When BaFGaSb(100) surface (P4/nmm) (4.8 Å film) is calculated with r²SCAN+D3(BJ)-ATM+SOC, the surface energy is 0.59 J/m2. When C2GaGeSc4(11-20) surface (P-6m2) (8.2 Å film) is calculated with r²SCAN+SOC (remark: doubtful: it includes the strain energy of another functional's geometry), the surface energy is 1.43 J/m2. When Al4GaP2As3 (Cm) is calculated with DFT (PBEsol), the energy of formation is -0.46 eV/atom. We ran r2SCAN meta-GGA on a silicon-for-aluminum substitution in AlNY3 (Pm-3m) (1 in 8) and found that its density of states within about 0.4 eV of the Fermi level is 0.407 states/eV per atom. When a neutral Li-on-Sn antisite (site 1 of 2) in NaLiSn2Br6 (R3) (30-atom cell) is calculated with mBEEF (remark: doubtful), the net spin moment of the cell is 0.966 μB and the largest spin moment on one atom is 0.292 μB. When As4Ga6InP3 (Cm) is calculated with DFT (PBEsol), the computed widest gap near the Fermi level is 0.594 eV and the computed gap between filled and empty levels is 0.594 eV. We ran r²SCAN+SOC on neutral platinum on the aluminum site in Al3Cu2PtZr3 (P31m) (27-atom cell) and found that its density of states within about 0.4 eV of the Fermi level is 0.600 states/eV per atom. When RuSn2 (I4/mcm) is calculated with DFT (PBEsol), the elastic constant C33 is 223.5 GPa, the elastic constant C44 is 66.08 GPa, the Poisson's ratio (Hill average) is 0.282, the longitudinal speed of sound in a polycrystal is 4.853 km/s, the transverse speed of sound in a polycrystal is 2.674 km/s and the elastic Debye temperature is 331.1 K. We ran DFT (PBEsol) on a thin (001)-oriented layer of indium(I) selenide (about 9 Å thick) and found that its density of states within about 0.2 eV of the Fermi level is 0.381 states/eV per atom. We ran r2SCAN meta-GGA on B substituting for Al in AlN (Fm-3m) (1 in 16) and found that its lattice constant a is 4.041 Å, its mean distance from the doped site to its 6 nearest neighbours is 1.916 Å and its change in volume per atom is 0.544 %. We ran HSE12s on Cl6Cs2MnTl(110) surface (Fm-3m) (7.5 Å film) (remark: doubtful: this k-mesh is coarse for a metal) and found that its ionization energy is 7.10 eV. When Cu2FePt3(010) surface (Cmmm) (11.7 Å film) is calculated with DFT (PBEsol), the density of states within about 0.2 eV of the Fermi level is 0.651 states/eV per atom, the spin polarisation near the Fermi level is -33.68 % and the largest spin moment on one atom is 3.303 μB. When the (010) surface of Mg2SiO4 (Fddd) (9.3 Å film) is calculated with optB88-vdW, the ionization energy is 7.63 eV. When Bi substituting for W in WP2 (Cmc21) (1 in 12) is calculated with r2SCAN meta-GGA, the lattice constant a is 3.243 Å, the lattice constant b is 11.28 Å, the lattice constant c is 5.039 Å, the mean distance from the doped site to its 7 nearest neighbours is 2.740 Å and the change in volume per atom is 3.851 %. When InIr2Zr(100) surface (I4/mmm) (4.3 Å film) is calculated with HSE12s+SOC (remark: doubtful: it includes the strain energy of another functional's geometry), the surface energy is 2.08 J/m2. We ran HSE12s on a neutral antimony vacancy (site 1 of 3) in AuLa2Pd3Sb4 (P-4m2) (30-atom cell) and found that its density of states within about 0.4 eV of the Fermi level is 0.312 states/eV per atom.